formula	case	functional	remark	segregation energy from its most stable site in bulk Ru (negative if bound) [eV]
interstitial C at the asymmetric 64° grain boundary (8 -9 1 12)/(3 2 -5 -18) in hcp Ru	site ranked 32 of 106 from the most stable by a learned potential, 0.8 solute atoms per nm²	PBEsol	not checked against measurements	-0.97